Simulation summary

- tetragonal BaMgZnSi2 (barium magnesium zinc silicide) (space group I-4m2, No. 119): DFT-r2SCAN L* 76, redness (a*) -2, CIELAB yellow-blue coordinate b* -2, C*_ab 3
- trigonal intermetallic Mg2Pd3Cu (space group P-3m1, No. 164): DFT-r2SCAN L* 81, redness (a*) 4, CIELAB yellow-blue coordinate b* 3, C*_ab 5
- orthorhombic intermetallic Mg6Pd2Sn (space group Immm, No. 71): DFT-r2SCAN L* 88, redness (a*) 0.00, CIELAB yellow-blue coordinate b* 3, C*_ab 3
- SrNi6Zn6 (space group Immm): DFT-r2SCAN L* 81, redness (a*) 1, CIELAB yellow-blue coordinate b* 8, C*_ab 8